Calculated properties

## Y2InVO7 (Cm)
PBE results
remark: doubtful
directionally averaged hole effective mass (harmonic mean): 4.359 m₀